DFT results

formula; system; method; remark; result
C substituting for Si at the coincidence interface of tetragonal WSi2(110) with N-terminated TiN(111); substituting for Si 1.5 Å from the interface plane, one solute atom per 0.71 nm², matched at 4:9 surface cells, rotated by 0.2°, TiN strained by 1.2% and 0.4%; r2SCAN meta-GGA; "not checked against measurements; an idealized interface, with no sites tried inside the TiN"; segregation energy E_seg (zero: solute substituting in bulk WSi2, negative: bound) -1.57 eV
WSi2 (C11b), (103)[010] symmetric tilt GB, Ta on W site; one solute atom per 1.00 nm²; RPBE; not checked against measurements; impurity segregation energy at the most favourable site with respect to a substitutional lattice site in bulk WSi2 (negative = exothermic) -0.06 eV